When the reaction O-H* + Ru(tmm)(CO)3 → O-Ru(CO)3(tmm·H)* (Ru(tmm)(CO)3 = tricarbonyl(trimethylenemethane)ruthenium) at a full inhibitor layer of butyltrihydroxysilane (bound by Si(nBu)(OH)3 + H* → SiC4H11O2* + H2O; 2.8 per nm²), less one molecule per cell, on amorphous SiO2 with 4.1 OH per nm² (1.45 nm² cell, gas at 10 Pa) is calculated with transition-state theory on ωB97M-V//r²SCAN+rVV10 (remark: not checked against measurements; one patch of a glass that a learned potential made; the product can fall back, so it assumes a further step that takes 1 s; the slab has a lower form; with estimated vibrations), the log10 of the site-normalised net rate (s⁻¹) at 150 °C, parallel reactions not considered is -5.6, the log10 of the site-normalised net rate (s⁻¹) at 250 °C, parallel reactions not considered is -7.3 and the log10 of the site-normalised net rate (s⁻¹) at 350 °C, parallel reactions not considered is -8.4.